compound  space group  theory  density [g/cm3]  signed distance to the hull of all other phases (positive above) [meV atom⁻¹]  cohesive energy per atom [eV/atom]
MnCaLi3N3  R-3, No. 148  r²SCAN+rVV10  3.07  -30  3.96